{"formula": "amorphous-phase Nb2O5", "case": "reaction Nb-O + H2S → Nb-SH + H-O of one molecule with one Nb-O bond, single 3.39 Å bond picked for low TS energy, attacked Nb 5-fold coordinated by O, leaving O 2-fold coordinated by Nb with its other bonds at 113° and 134° to this one", "xc": "transition-state theory on r2SCAN+rVV10", "remark": "not checked against measurements; a learned potential made the glass; other bonds change too; the search is unsure in glasses with a metal; rough, as the saddle's unstable mode wasn't resolved; the attacked bond doesn't fully break; a higher saddle may lie on the way; counted from a lower form of the glass; no tunnelling or back reaction", "base-10 logarithm of the per-bond reaction rate in s⁻¹ under equilibrium with the gas phase (p = 1 bar, T = 400 °C)": 4.7, "base-10 logarithm of the per-bond reaction rate in s⁻¹ under equilibrium with the gas phase (p = 1 bar, T = 900 °C)": 4.7}